We ran r²SCAN+rVV10 on monoclinic C$_5$H$_{10}$N$_2$O$_6$ (space group #4) and found that its electron density of states mass is 21 m_e, its effective density of conduction states at 300 K is 2.4e+21 per cm³, its distance to the next conduction band is 0.00 eV, its hole mass is 10 m_e, its hole density of states mass is 9.6 m_e and its effective density of valence states at 300 K is 7.4e+20 per cm³.

When monoclinic TiOF (titanium(III) oxyfluoride) (space group #10) is calculated with r²SCAN+U, the electron density of states mass is 1.0 m_e, the effective density of conduction states at 300 K is 2.5e+19 per cm³, the distance to the next conduction band of its spin is 0.66 eV, the hole mass is 5.5 m_e, the hole density of states mass is 9.4 m_e and the effective density of valence states at 300 K is 7.2e+20 per cm³.

When hexagonal NaBrF$_2$ (space group #194) is calculated with r²SCAN, the electron density of states mass is 0.97 m_e, the effective density of conduction states at 300 K is 2.4e+19 per cm³, the distance to the next conduction band is 0.79 eV, the hole mass is 2.7 m_e, the hole density of states mass is 5.0 m_e and the effective density of valence states at 300 K is 2.8e+20 per cm³.

We ran r²SCAN on tetragonal BaAg$_2$F$_8$ (space group #97) and found that its electron density of states mass is 12 m_e, its effective density of conduction states at 300 K is 1.1e+21 per cm³, its distance to the next conduction band is 0.01 eV, its hole mass is 4.5 m_e, its hole density of states mass is 4.7 m_e and its effective density of valence states at 300 K is 2.6e+20 per cm³.